1. otherwise H-covered Si(110), band of the symmetric B-H stretch of BH2 bonded to Si (one mode per cell) at the reacting site after the step BH3(g) → BH2* + H* (at two bonded surface atoms (bare Si and bare Si)), 1.3 nm² cell: r²SCAN+rVV10 (remark: the product may have lower forms) band position (harmonic approximation) 2565 cm⁻¹, Morse-corrected vibrational frequency 2466 cm⁻¹, harmonic vibrational frequency upon H-to-D isotopic substitution 1858 cm⁻¹
2. aqueous half-reaction [MoOF4(OH)]²⁻ + H⁺ + e⁻ ⇌ [MoF4(OH)2]²⁻: LC-ωPBE-D3(BJ)/SMD//B3LYP-D4 with no outer waters (remark: the same calculation in ωB97M-V/SMD missed its lab check; the method's mean absolute error on like measurements is 0.44 V) standard redox potential (vs. SHE) -0.14 V
3. a-InGaZnO4 at a low density of 5.53 g/cm³, O atom (bonded to 2 Ga and 1 Zn; 3.34 Å from the defect) at an O vacancy holding two H (charge +2; as one H on metal and a hydroxyl; the missing O was bonded to 1 Ga and 2 Zn; nearest metals Ga at 2.1 Å, Zn at 2.2 Å, Zn at 2.5 Å, Zn at 3.3 Å and Ga at 3.9 Å): r²SCAN (remark: not checked against measurements; a learned potential made the glass; without the cell's charged background, about 0.2 eV higher per unit of positive charge; with the core hole its sign may differ) initial-state ΔBE(O 1s) vs. the O mean in the defect-free film 0.15 eV, O 1s BE shift (initial state only, same atom, defective minus pristine) 0.36 eV
4. TiAl [P4/mmm], free-standing (110) nanofilm (thickness 0.42 nm), 3-atomic-layer film, symmetric Al termination, indexed in the four-atom cell setting: r²SCAN relaxed interlayer spacing d_1,2 (layers numbered from the top) 1.337 Å, relaxed interlayer spacing d_2,3 (layers numbered from the top) 1.337 Å
5. CH3CH(CH3)NCHCH3 adsorbed on the Al-terminated θ-CuAl2(001) surface: optB88-vdW//rev-vdW-DF2 (remark: the same calculation in rev-vdW-DF2 missed its lab check) binding energy to the surface (negative if bound) -2.25 eV, E_f [CH4(g)/NH3(g)/H2(g) reference] 2.22 eV
6. the gas-phase dissociative electron attachment e⁻ + Se(OH)(OMe) → Se(OH) + OCH3⁻: ωB97M-V//ωB97X-D3(BJ) (remark: not checked against measurements) thermodynamic threshold energy at 0 K 0.90 eV
7. MoOCl4 over Ir(111) partly covered by a (2×2) O adlayer of one-quarter monolayer in fcc threefold hollows, coverage 0.98 per nm², reacted: split into MoOCl3 (on Ir and O) and Cl (on Ir), 1 Mo-Cl bond opened: vdW-DF2 (remark: not checked against measurements; other products may be lower) reactive adsorption energy from the gas (negative if exothermic) -1.93 eV
8. amorphous SiO2 with a surface F density of 4.1 nm⁻², reaction aniline → NHPh* + H* (by N-H scission, opening one of the surface's Si-O bonds), in-plane cell area 1.45 nm², pressure of the gas 10 Pa: transition-state theory on ωB97M-V//r²SCAN+rVV10 (remark: r2SCAN+rVV10 missed its lab check on sticking probabilities; one patch of a glass that a learned potential made; the slab has a lower form; with estimated vibrations) log10 of the first-order rate constant for reaction of the adsorbed species, in s⁻¹, at 250 °C -1.6